DFT results

rev-vdW-DF2 run on reaction Ir(CH2CHCCH2)(Cp)* → Ir(Cp)* + CH2CHCCH2* on Ir(211) finished: Ir-C distance in the transition state (breaking bond) = 3.04 Å, magnitude of the transition state's imaginary frequency (rigid slab) = 81 cm-1, net Bader charge on the adsorbate in the transition state = -0.26 e, zero-point correction to the forward barrier = -0.05 eV
rev-vdW-DF2 run on the reaction Ir(C2H4)(Cp)* → Ir(C2H4)* + (Cp)* on Si-terminated IrSi(011) (axes b < a < c) finished: Ir-C distance in the transition state (breaking bond) = 2.52 Å, magnitude of the transition state's imaginary frequency (rigid slab) = 111 cm-1, net Bader charge on the adsorbate in the transition state = -0.94 e, zero-point correction to the forward barrier = -0.07 eV